{"compound": "4H-SiC", "space_group": "P63mc", "system": "beryllium atom occupying a silicon lattice site, 4H polytype, charge -1, spin 1/2, on the hexagonal site of Si, about Cs symmetry, nucleus: Si with 4 C at 1.86 to 1.90 Å, 1.86 Å from the atom with the most spin", "method": "DD-PBE0 on HSE06 geometries", "remark": "the isotropic part lacks core polarization", "Fermi-contact hyperfine coupling a for silicon-29 [MHz]": 22.4, "axial spin-dipolar term b of the ²⁹Si A-tensor (A∥ = a_iso + 2b) [MHz]": 0.46}
{"compound": "diamond cubic Si", "space_group": "Fd-3m", "system": "defect pair of an interstitial cobalt atom and a substitutional indium atom, charge 0, spin 1, about C3v symmetry, nucleus: Si with 4 Si at 2.34 to 2.37 Å, 4.53 Å from the atom with the most spin, mean of 6 alike", "method": "r2SCAN on HSE06 geometries", "remark": "the isotropic part lacks core polarization", "Fermi-contact hyperfine coupling a for silicon-29 [MHz]": -5.34, "axial spin-dipolar term b of the ²⁹Si A-tensor (A∥ = a_iso + 2b) [MHz]": -0.66}